First-principles data

Q: What does transition-state theory on HSE06-D3(BJ)//r2SCAN+rVV10 give for the etch step (*Si)2(*SiH)SiH + Br2(g) → (*Si)2SiHBr + *SiHBr (Br2 breaking the Si-Si dimer bond) on mono-H-terminated Si(100)-(2×1) (one H bonded to each dimer atom) (1.18 nm² cell) (remark: r2SCAN+rVV10 missed its lab check on barriers; a lower path may exist)?
A: The log10 of the rate per empty site in s⁻¹ for gas-phase reactant at 1 Torr crossing the barrier at 25 °C is -0.5, the log10 of the rate per empty site in s⁻¹ for gas-phase reactant at 1 Torr crossing the barrier at 250 °C is 0.7, the log10 of the rate per empty site in s⁻¹ for gas-phase reactant at 1 Torr crossing the barrier at 600 °C is 1.5, the base-10 logarithm of the forward rate constant in s⁻¹ at 25 °C, with the adsorbed state as the initial state is 3.3, the base-10 logarithm of the forward rate constant in s⁻¹ at 250 °C, with the adsorbed state as the initial state is 7.3 and the base-10 logarithm of the forward rate constant in s⁻¹ at 600 °C, with the adsorbed state as the initial state is 9.4.

Task: estimate the PBEsol ΔSCF on r2SCAN+rVV10 geometries result for a surface Al atom (bonded to 6 Ru and 2 Al, and to Mo of the adsorbate; 0.3 Å below the adsorbate-free surface's top heavy atom) beside intact adsorbed MoCl5 on bare RuAl(110) (coverage 1.00 per nm²) (remark: its lab check passed, but had no case like this; at best metastable, as a reacted form is lower).
Answer: ΔBE(Al 2p3/2) vs. the substrate peak -0.17 eV

Task: estimate the PBEsol ΔSCF on r2SCAN+rVV10 geometries result for an F atom (bonded to In of the surface; F-surface In 2.09 Å) of reacted ClF3 (split into ClF2O (with O from the slab, on In) and F (on In)) on amorphous InGaZnO4 surface at a coverage of 6.9 OH per nm² (coverage 0.86 per nm²) (remark: not checked against measurements; one small patch, and a learned potential made the glass; the surface is metastable, as it has a lower form; other products may be lower).
Answer: F 1s BE shift (ref. average of the inequivalent Cl-bonded F atoms in ClF3 gas) -5.41 eV

Q: What does HSE06 (partly with r2SCAN force constants) + T-matrix and Boltzmann transport give for a Cr-on-Si substitution in beta-Si3N4 [P63/m] (neutral, 2 unpaired electrons, 1e20 defects/cm³, averaged over directions) (remark: the same calculation in r2SCAN missed its lab check; leaves out scattering by the defect's spin or reorientation; this method makes the pure crystal's conductivity far too high; a defect's relative effect may be much too large)?
A: The relative decrease in lattice thermal conductivity κ_L at 300 K is 47 %.

Q: What does LAK ΔSCF on r2SCAN geometries give for an In atom (neighbours O at 2.03, 2.09, 2.10, 2.16 and 2.37 Å; nearest metal In at 3.09 Å; 2.66 Å from the defect) at interstitial H (charge +1; as a hydroxyl; nearest metals In at 2.6 Å, In at 2.6 Å, In at 2.7 Å, In at 2.8 Å and Zn at 3.5 Å) in In-Ga-Zn oxide (amorphous, 5:1:6 metal atomic ratio) (remark: not checked against measurements; a learned potential made the glass; includes a lasting rearrangement of the glass; without the cell's charged background, about 0.2 eV higher per unit of positive charge)?
A: The core-electron binding energy shift ΔCEBE of In 3d from the In mean in the defect-free film is 0.26 eV.

Task: estimate the PBE0-D3(BJ) on r2SCAN+rVV10 geometries result for the reaction Si-O + HF → Si-F + H-O of one molecule with one Si-O bond in a-Si4O5N2 (mean over 3 typical bonds) (remark: barely checked against measurements; a learned potential made the glass; probably about 0.2 eV too low, to judge by coupled cluster on molecules; at some sites the attacked bond doesn't fully break; at some sites a higher saddle may lie on the way).
Answer: energy of the activated complex relative to the free gas and the bare glass 1.20 eV and E_a (from the molecule's lowest state next to the bond) 1.54 eV

Q: What does B2GP-PLYP-D3(BJ)//ωB97X-D3(BJ) give for the gas-phase dissociation CH2Cl → CHCl + H (remark: not checked against measurements; a ground state's spin is unsure)?
A: The bond dissociation energy at 0 K is 4.38 eV.

Q: What does r2SCAN with HSE06 band edges give for interstitial B in monoclinic ordered In0.125Al0.875N [Cm] (an ordered alloy, with chemical potentials relative to the elements of -2.55 eV for B) (remark: a lower state may be missing; not checked against measurements)?
A: The E_form at the VBM (q = +2) is 1.09 eV, the E_form at the VBM (q = +1) is 4.03 eV, the E_form at the VBM (q = 0) is 7.78 eV, the E_form at the VBM (q = -1) is 12.01 eV and the E_form at the VBM (q = -2) is 16.97 eV.

Task: estimate the transition-state theory on rev-vdW-DF2//r2SCAN+rVV10 (no better than guessing on published processes) result for the initial uptake of WCl5 after the inhibitor aniline (100 Pa; a full layer wherever it stays) on bare TiN(100) versus amorphous Al2O3 with 7.2 OH per nm² (precursor at 10 Pa) (remark: this method missed its lab check on sticking probabilities; first steps on ideal surfaces, not a film's selectivity; one patch of a glass that a learned potential made; the limits are for a further step that takes 1 s or no time; the slab has a lower form; this approach missed its lab check on selectivity; uptake on TiN(100) is rough).
Answer: lower-bound estimate of the decadic logarithm of the uptake-rate ratio of TiN(100) to Al2O3 at 250 °C -19.3 and upper estimate of the log10 relative uptake rate, TiN (100) versus Al2O3, at 250 °C 0.0

Q: What does BEEF-vdW on rev-vdW-DF2 geometries give for an ordered monolayer of the amine C12H27N (R-NH2 → RNH2*, R = dodecyl) on pristine α-Al2O3(0001) (3.41 molecules per nm², 2 per cell) (remark: not checked against measurements)?
A: The ΔE_rxn per molecule (vs uncoated surface + gas, negative if favourable) is -2.18 eV.

Task: estimate the r2SCAN+rVV10 result for an inhibitor layer of (dimethylamino)trimethylsilane (bound by SiMe3(NMe2) + H* → SiC3H9* + C2H7N) on amorphous MoO3 with 4.1 OH per nm² (a model of molybdenum's native oxide) (1.46 nm² cell) (remark: this method missed its lab check on layers' densities and losses; one patch of a glass that a learned potential made).
Answer: differential reaction energy per molecule between coverages of 0 and 0.7 nm⁻² -1.19 eV, differential reaction energy per molecule between coverages of 0.7 and 1.4 nm⁻² -0.94 eV, differential reaction energy per molecule between coverages of 1.4 and 2 nm⁻² -0.84 eV, differential reaction energy per molecule between coverages of 2 and 2.7 nm⁻² -0.67 eV and differential reaction energy per molecule between coverages of 2.7 and 3.4 nm⁻² -0.40 eV

Q: What does RPBE give for Rh [Fm-3m] (in tension along [111], other stresses relaxed) (remark: past the first instability in r2SCAN)?
A: The true axial stress σ_t under 10% tensile strain is 27.9 GPa, the true axial stress σ_t under 12.5% tensile strain is 31.0 GPa, the true axial stress σ_t under 15% tensile strain is 32.9 GPa, the true axial stress σ_t under 17.5% tensile strain is 34.0 GPa, the true axial stress σ_t under 20% tensile strain is 34.4 GPa and the true axial stress σ_t under 22.5% tensile strain is 34.3 GPa.

Q: What does r2SCAN+rVV10 give for wurtzite AlN with Mg on 8.33% of the cation sites and Si on 8.33% of the cation sites ((0001) film at +3% biaxial strain, one quasi-random Al40Mg4Si4N48 cell, single domain) (remark: this method missed its lab check)?
A: The substrate-clamped piezoelectric constant d33,f in the out-of-plane direction is 7.86 pm/V.

Q: What does HSE06 on r2SCAN+rVV10 geometries give for polar orthorhombic (Pca21) ZrO2 with Cd on 3.12% of the cation sites and compensating vacancies on 1.56% of the O sites (stress-free, one quasi-random Zr31CdO63 cell, uniform polarization reversal with oxygen crossing the cation planes, through Pbcm)?
A: The calculated band gap (at the transition state) is 4.27 eV.

Q: What does transition-state theory on r2SCAN+rVV10 give for bis(acetylacetonato)dicarbonylruthenium adsorbed on bare W(110) surface (1.48 nm² cell, gas at 10 Pa) (remark: crowded by its periodic images; the adsorbed molecule has a nearly broken bond)?
A: The log10 θ_mol,eq (fractional, non-reactive) at 250 °C is 0.0.

Q: What does rev-vdW-DF2 on r2SCAN+rVV10 geometries give for one W atom on a free-standing 1H-WS2 sheet with an O impurity on one S site of the upper surface (remark: the same calculation in r2SCAN+rVV10 missed its lab check)?
A: The penetration transition-state energy vs. free atom is -0.06 eV and the energy at the through-sheet saddle point with respect to an adatom on the defect-free sheet is 1.56 eV.

Task: estimate the transition-state theory on optB88-vdW//r2SCAN+rVV10 result for tricarbonyl(trimethylenemethane)ruthenium adsorbed on a full inhibitor layer of (dimethylamino)trimethylsilane (bound by SiMe3(NMe2) + H* → SiC3H9* + C2H7N; 2.5 per nm²) on amorphous HfO2 with 6.7 OH per nm² (1.19 nm² cell, gas at 10 Pa) (remark: not checked against measurements; one patch of a glass that a learned potential made; with estimated vibrations).
Answer: log10 θ_mol,eq (fractional, non-reactive) at 250 °C -5.8

Task: estimate the r2SCAN+rVV10//PBE0-D3(BJ) result for the gas-phase reaction Ru2Cl4(CO)6 → Ru2Cl4(CO)5 + CO (remark: the same calculation in ωB97M-V missed its lab check).
Answer: molar enthalpy of reaction at 298 K 65.3 kJ mol⁻¹

Q: What does r2SCAN + T-matrix and Boltzmann transport give for a Cr-on-Ga substitution in cubic GaAs (charge -1, 4 unpaired electrons, no free-carrier scattering, 1e20 defects/cm³) (remark: this method missed its lab check on dopants that give free carriers; leaves out scattering by the defect's spin or reorientation; rough, as its electronic state depends on the k-points; sensitive to a small gap between the defect's levels)?
A: The phonon thermal conductivity at 300 K with the defect's mass mismatch but unchanged force constants is 41.2 W m⁻¹ K⁻¹.

Q: What does r2SCAN-D4//ωB97X-D3(BJ) give for the dissociation of gaseous WS into W and S atoms (remark: not checked against measurements; includes a large, rough spin-orbit shift; a ground state's spin is unsure)?
A: The bond dissociation energy at 0 K is 4.73 eV.

Q: What does PBEsol + spin-orbit coupling + Landauer transport give for the Σ67 (337)[1-10] symmetric tilt grain boundary in rock-salt TaC (remark: the same calculation in r2SCAN missed its lab check on pure metals' clean boundaries)?
A: The resistance-area product is 1.77 fΩ m², the average electron reflection coefficient is 65.8 % and the area-normalised Landauer conductance, G/A is 0.3713 ×10¹⁵ S/m².

Q: What does ωB97X-D3(BJ) give for gaseous GeMe3(OMe)⁺ (doublet, cation of: methoxytrimethylgermane)?
A: The net Hirshfeld charge on the Ge atom is 0.54 e, the Hirshfeld fragment charge per coordinated methyl group is 0.04 e, the Hirshfeld charge of the OMe group is 0.37 e, the Hirshfeld atomic spin population of germanium is 0.01, the Hirshfeld N_α − N_β for each methyl ligand is 0.02 and the Hirshfeld spin pop. on OMe is 0.93.

Task: estimate the PBEsol ΔSCF on HSE06 geometries result for a Ge atom (bonded to 1 H at 1.54 Å, 1 O at 1.80 Å and 2 Ge at 2.41 to 2.42 Å; 0.7 Å into the Ge from the interface) in a stack of HfO2 on (001)-oriented Ge (remark: atoms' shifts narrowly missed their lab check; one small model of the interface).
Answer: Ge 2p core-electron binding energy shift (ΔCEBE), with the average inside the germanium set to zero 0.49 eV, Ge 2p BE shift due to initial-state effects, relative to the average BE inside the Ge 0.05 eV and final-state contribution to the Ge 2p core-level shift relative to the mean line inside the germanium 0.44 eV

Q: What does scalar-relativistic r2SCAN give for an isolated pair of neutral Cl and Os atoms (lowest electronic state found)?
A: The HOMO energy at 1.3 Å is -4.46 eV, the HOMO energy at 1.4 Å is -4.56 eV, the HOMO energy at 1.5 Å is -5.12 eV, the HOMO energy at 1.6 Å is -5.27 eV, the HOMO energy at 1.8 Å is -5.04 eV and the HOMO energy at 2 Å is -5.04 eV.

Q: What does rev-vdW-DF2 give for solid Si3NH9 (SMILES [SiH3]N([SiH3])[SiH3]) (molecular crystal, space group P-1, 2 formula units per primitive cell) (remark: this method missed its lab check on differences between like compounds; this functional's sublimation energies depend on the pseudopotentials)?
A: The vibrationless sublimation energy Δ_subE at 0 K is 59.5 kJ mol⁻¹, the enthalpy of sublimation at 298 K is 54.2 kJ mol⁻¹, the rigid-molecule static sublimation energy (in-crystal molecular geometry) is 59.8 kJ mol⁻¹ and the molecular relaxation energy (gas-phase minimum minus isolated molecule at its crystal geometry) is -0.2 kJ mol⁻¹.

Task: estimate the hybrid DFT (HSE06) result for N on O's site in MgO [Fm-3m] (remark: a charge may not be stable; the carriers may be the host's own; the host's gap may be too narrow; not checked against measurements).
Answer: transition level (+3/+1) above E_v 0.17 eV and transition level (+3/+1) below E_c 6.36 eV

Q: What does DFT (r2SCAN) give for the substitutional-interstitial Si-H pair (Si on the Al site) in cubic Al [Fm-3m] (108-site supercell, 3.26 Å apart, sharing 2 host neighbours, H beside 4 Al)?
A: The closest H-Al contact is 1.84 Å.

Q: What does RPBE//rev-vdW-DF2 give for the loss of one H atom from adsorbed CH3C(CH3)OH to the Ru(0001) surface, leaving CH3C(CH2)OH* and H* (remark: not checked against measurements)?
A: The reaction energy for separately adsorbed reactants and products is -0.39 eV.

Q: What does r2SCAN+rVV10 give for Te-substituted Pca2₁ HfO2, 3.12% of cation sites (stress-free, one quasi-random Hf31TeO64 cell, uniform polarization reversal with the polar and spacer layers swapping roles)?
A: The volume per cation at the transition state is 35.46 Å3 and the calculated band gap (at the transition state) is 4.19 eV.

Q: What does HSE06-D3(BJ)//r2SCAN+rVV10 give for the reaction SiH2Cl2(g) → SiHCl2* + H* (dissociative adsorption) at the two atoms of one dimer (bare Si and bare Si) on clean Si(001)-2×1, with one Sb atom in the nearest like top site that isn't bonded to the site (2.36 nm² cell) (remark: not checked against measurements)?
A: The ΔE_ads before reaction (negative if bound) is -0.59 eV, the reaction energy ΔE, separated reactants → product is -2.58 eV and the ΔE_rxn from the separated reactants to the product, at the most favourable site found is -2.69 eV.

Q: What does CCSD(T)//ωB97X-D3(BJ) give for the gas-phase dissociative ionization e⁻ + SOBr2 → SBr2⁺ + O + 2 e⁻ (remark: not checked against measurements)?
A: The thermodynamic threshold energy at 0 K is 13.34 eV.

Task: estimate the r2SCAN on r2SCAN+rVV10 geometries result for a surface Si atom (bonded to O and 2 C, and to O of the adsorbate; 1.4 Å below the adsorbate-free surface's top heavy atom) beside reacted RuO4 (turned into CH3O4Ru (with CH3 from the slab, on Si)) on α-cristobalite SiO2 (101) with a trimethylsiloxy grafting density of 2.4 nm⁻² and a surface OH density of 2.4 nm⁻² (coverage 0.61 per nm²) (remark: one of several forms of this termination; other products may be lower).
Answer: Bader effective charge of silicon in the ground state 2.99 e and net Bader charge of the core-ionized silicon atom, core-hole charge included 2.56 e